{"compound": "Zr12P13Se11", "space_group": "Pmm2, orthorhombic", "method": "two-component LDA", "positron bulk lifetime τb [ps]": 166}